DFT results

Within r2SCAN ΔSCF on r2SCAN+rVV10 geometries, a surface Ru atom (bonded to 9 Ru, and to O of the adsorbate; 1.2 Å below the adsorbate-free surface's top heavy atom) beside intact adsorbed EtOH on Ru(0001), with a quarter layer of O in hcp hollows (2×2) (coverage 0.99 per nm²) is found to have a Ru 3d5/2 BE (vs. E$_{F}$, one-point calibration to experiment) of 279.71 eV, a Ru 3d5/2 core-level shift with respect to the substrate line of -0.29 eV, a Ru 3d5/2 initial-state shift vs. the substrate line of -0.25 eV and a final-state (screening) contribution to the Ru 3d5/2 binding energy shift from the substrate line of -0.04 eV.